Calculated properties

Calculations on the gas-phase reaction SnCl3(NMe2) → SnHCl3 + MeN=CH2 with ωB97M(2)//PBE0-D3(BJ) (remark: not checked against measurements) yield a ΔH^‡(298 K), single step of 250.6 kJ/mol. Calculations on the gas-phase reaction In(NHtBu)3 → In(NH2)(NHtBu)2 + Me2C=CH2 with ωB97M(2)//PBE0-D3(BJ) (remark: not checked against measurements) yield a ΔH^‡(298 K), single step of 263.9 kJ/mol.